r²SCAN+rVV10 predicts that a rearranged form of bare C54-TiSi2(001), after adsorbing 7.7 Br per nm² (1.57 nm² cell) (remark: a rebuilt layer, which a real surface needn't reach) has a number of broken back bonds per cell of 17.